r2SCAN+rVV10 predicts that Nd4O4S3 [No. 38] has an effective mass of electrons of 0.45 m_0.

HSE06 with spin-orbit coupling where it matters, over all directions gives Bi12GeO20 [No. 197] an effective mass of electrons of 0.94 m_0.

r2SCAN+rVV10 predicts that ZnSiAsP [No. 24] has an effective mass of electrons of 0.40 m_0.

r2SCAN+rVV10, without spin-orbit coupling, over all directions gives Ga2MgSiN4 [No. 121] an effective mass of electrons of 0.29 m_0.